First-principles data

We ran PBEsol on a 5×10¹⁶ cm⁻³ doped, 10-µm-thick layer of 4H carbon and found that its ΔEf relative to the binaries is 9.4 meV per atom.

When In4As3P at +0.4% strain is calculated with PBEsol, the ΔEf relative to the binaries is 4.3 meV per atom.

When BP (3C polytype, 12 µm layer, dopant conc. 2E+15 cm⁻³) is calculated with PBEsol, the ΔEf relative to the binaries is 0.0 meV per atom.

When the GaIn3As4 structure under an imposed strain of +1.1% is calculated with PBEsol, the ΔEf relative to the binaries is 13.2 meV per atom.

We ran PBEsol on 8 um 2H-GaN with 2E15/cm3 doping and found that its ΔEf relative to the binaries is 0.0 meV per atom.

When 20 um 2H-SiC with 2E15/cm3 doping is calculated with PBEsol, the ΔEf relative to the binaries is 0.6 meV per atom.

We ran PBEsol on 0.7 µm of AlIn3P4, doped to 1e15 cm⁻³ and found that its ΔEf relative to the binaries is 7.5 meV per atom.

We ran PBEsol on AlGaN2 (3C polytype, 10 µm layer, dopant conc. 2E+15 cm⁻³) and found that its ΔEf relative to the binaries is 16.0 meV per atom.

We ran PBEsol on the AlIn3PSb3 structure under an imposed strain of +1% and found that its ΔEf relative to the binaries is 104 meV per atom.

When a 1-µm-thick GaP layer doped at 1 × 10¹⁵ cm⁻³ is calculated with PBEsol, the ΔEf relative to the binaries is 0.0 meV per atom.

When the calculated In2PSb structure is calculated with PBEsol, the ΔEf relative to the binaries is 49.7 meV per atom.

We ran PBEsol on Al3GaN4 (3C polytype, 10 µm layer, dopant conc. 2E+15 cm⁻³) and found that its ΔEf relative to the binaries is 19.3 meV per atom.

We ran PBEsol on the GaIn3As3Sb structure under an imposed strain of +1% and found that its ΔEf relative to the binaries is 36.0 meV per atom.

We ran PBEsol on 1.5 µm of Al3GaAsSb3, doped to 1e15 cm⁻³ and found that its ΔEf relative to the binaries is 33.8 meV per atom.

We ran PBEsol on 9 um 2H-Al3GaN4 with 2E15/cm3 doping and found that its ΔEf relative to the binaries is 4.5 meV per atom.

When a 1-µm-thick In4AsP3 layer doped at 1 × 10¹⁵ cm⁻³ is calculated with PBEsol, the ΔEf relative to the binaries is 4.5 meV per atom.

When the GaIn3As3P structure under an imposed strain of +2% is calculated with PBEsol, the ΔEf relative to the binaries is 33.9 meV per atom.

When the GaInSb2 structure under an imposed strain of −1.7% is calculated with PBEsol, the ΔEf relative to the binaries is 15.6 meV per atom.

When the AlIn3Sb4 structure under an imposed strain of −1% is calculated with PBEsol, the ΔEf relative to the binaries is 4.7 meV per atom.

When 20 um 2H-BN with 3.7E15/cm3 doping is calculated with PBEsol, the ΔEf relative to the binaries is 16.4 meV per atom.

When 10 µm of 3C-AlGa3N4, doped to 7e15 cm⁻³ is calculated with PBEsol, the ΔEf relative to the binaries is 11.9 meV per atom.

When 0.5 µm of AlIn3As3P, doped to 1e15 cm⁻³ is calculated with PBEsol, the ΔEf relative to the binaries is 36.5 meV per atom.

We ran PBEsol on the AlIn3As4 structure under an imposed strain of −1% and found that its ΔEf relative to the binaries is 7.7 meV per atom.

We ran PBEsol on AlGaN2 (3C polytype, 20 µm layer, dopant conc. 4E+15 cm⁻³) and found that its ΔEf relative to the binaries is 16.0 meV per atom.